formula	symmetry	functional	result
CaTe<sub>4</sub>ThTl<sub>2</sub>	P2/m	HSE06 hybrid DFT	calculated E<sub>gap</sub> 1.07 eV
CrCu<sub>6</sub>O<sub>8</sub>	Pm-3	r²SCAN+U	E<sub>hull</sub> 141 meV per atom; density 5.95 g cm⁻³
C<sub>14</sub>H<sub>30</sub>N<sub>8</sub>O<sub>4</sub>Pt	P-1	r²SCAN+rVV10	number of electrons in occupied 2p states per N atom 3.6; occupied N 2p band center relative to the valence band maximum -5.49 eV; number of electrons in occupied 1s states per H atom 0.6; occupied H 1s band center relative to the valence band maximum -6.26 eV
CoGaMgO<sub>4</sub>	P4<sub>1</sub>22	r²SCAN+U	number of electrons in occupied 2p states per O atom 5.1; occupied O 2p band center relative to the valence band maximum -2.90 eV